Calculated properties

Compound	Symmetry	Case	Method	Remark	Result
RuRhCo3	Cm	-	DFT (PBEsol)	-	DOS within ~0.4 eV of E_F 1.458 states/eV per atom; spin polarization near the Fermi level -11.12 %; highest spin magnetic moment among all atomic sites 1.041 μ_B
TiIrCuAl intermetallic	F-43m	neutral Ti-on-Al antisite defect (Ti_Al), supercell size: 32 atoms	HSE06 hybrid DFT	-	DOS within ~0.4 eV of E_F 0.527 states/eV per atom
trigonal BaSi2	P-3m1	-	HSE06 hybrid DFT	-	DOS within ~0.4 eV of E_F 0.218 states/eV per atom
La4PdAg3 intermetallic	P4/mmm	Au on the Ag site (Au_Ag) (14-fold site), 1 out of 12	r2SCAN meta-GGA	-	DOS within ~0.4 eV of E_F 0.902 states/eV per atom
barium lanthanum telluride BaLaTe2	R3m	neutral La-on-Ba antisite defect (La_Ba), supercell size: 28 atoms	r2SCAN meta-GGA	-	DOS within ~0.4 eV of E_F 0.571 states/eV per atom
TaTi3Si2Ge2	Pmm2	-	DFT-LDA	-	DOS within ~0.4 eV of E_F 0.597 states/eV per atom
Sn2Si6C5Ge3	Pm	neutral Ge-on-Sn antisite defect (Ge_Sn) (next to 2 C), supercell size: 32 atoms	r²SCAN+SOC	-	DOS within ~0.4 eV of E_F 0.150 states/eV per atom
D022 VAl3	I4/mmm	Ru substituting for Al (site 2 of 2), 1 in 27	rMS-RPBEl	-	DOS within ~0.4 eV of E_F 0.492 states/eV per atom
HfPdIn2	P4/mmm	Ge substituting for In, 1 in 16	mBEEF	-	DOS within ~0.4 eV of E_F 0.388 states/eV per atom
iridium gallium oxide IrGaO4	I4_1md	neutral O interstitial (O_i), supercell size: 24 atoms	HSE06 hybrid DFT	doubtful: the average over energy may be far from the value at the Fermi level itself, and can even change the other way	DOS within ~0.4 eV of E_F 0.232 states/eV per atom
tantalum tungsten molybdenum nitride TaW3MoN5	P3m1	neutral Mo-on-W antisite defect (Mo_W) (site 1 of 3), supercell size: 40 atoms	HSE06 hybrid DFT	-	DOS within ~0.4 eV of E_F 0.377 states/eV per atom
calcium iron silicide CaFe2Si2	I4/mmm	-	DFT-LDA	-	DOS within ~0.4 eV of E_F 0.880 states/eV per atom; spin polarization near the Fermi level -46.58 %; highest spin magnetic moment among all atomic sites 1.426 μ_B